ZrC [Fm-3m], Os dissolved, element-rich limits at μ_i = μ_i(pure element) or where a vacancy formation energy reaches zero, other compounds neglected / RPBE on r2SCAN geometries (remark: the same calculation in r2SCAN missed its lab check; this route is in doubt) / equilibrium activation energy of diffusion by Zr vacancies, from its most stable site (Zr-rich) 9.47 eV / equilibrium activation energy of diffusion by Zr vacancies, from its most stable site (C-rich) 8.59 eV
ZrB2 [P6/mmm], Na dissolved, element-rich limits at μ_i = μ_i(pure element) or where a vacancy formation energy reaches zero, other compounds neglected / r²SCAN (remark: this method missed its lab check; may not be converged with the cell's size; this route is in doubt) / equilibrium activation energy of diffusion by Zr vacancies, from its most stable site (Zr-rich) 10.62 eV / equilibrium activation energy of diffusion by Zr vacancies, from its most stable site (B-rich) 7.42 eV